Computed values

compound; symmetry; case; functional; result
rhombohedral ordered Ga0.5Al0.5N; #160; (0001) in-plane biaxial strain of -0.8%; PET-MAD-S 1.6 (machine-learned potential); "total energy per atom referenced to zero strain 2.083 meV per atom; mean in-plane stress (negative in compression) -3.913 GPa"
SiSn; P-6m2; +2.25% biaxial strain in the (0001) plane, other dimensions held; GFN1-xTB (tight binding); "total energy per atom referenced to zero strain 13.00 meV per atom; mean in-plane stress (negative in compression) 3.161 GPa"
InGaN2; P-4m2; +1.2% uniaxial strain along [001]; SevenNet-0 (machine-learned potential); "total energy per atom referenced to zero strain 0.739 meV per atom; axial stress under uniaxial loading (tensile positive) 1.450 GPa"
3C-SiC; #216; (110) in-plane biaxial strain of +2%; MEAM (force field); "total energy per atom referenced to zero strain 11.46 meV per atom; mean in-plane stress (negative in compression) 8.728 GPa"
delafossite CuRhO2; -; (0001) in-plane biaxial strain of +1.6%; r²SCAN; "total energy per atom referenced to zero strain 3.868 meV per atom; mean in-plane stress (negative in compression) 3.546 GPa"
zinc-blende GaSb; -; uniaxial strain ∥ [001]: -2%; PET-MAD-S 1.6 (machine-learned potential); "total energy per atom referenced to zero strain 1.666 meV per atom; axial stress under uniaxial loading (tensile positive) -0.957 GPa"
zinc-blende AlAs; -; uniaxial strain ∥ [111]: -3%; GFN1-xTB (tight binding); "total energy per atom referenced to zero strain 5.893 meV per atom; axial stress under uniaxial loading (tensile positive) -2.838 GPa"
ScAuGe; P63mc; -4.5% biaxial strain in the (0001) plane; PBE; "total energy per atom referenced to zero strain 64.70 meV per atom; mean in-plane stress (negative in compression) -12.47 GPa"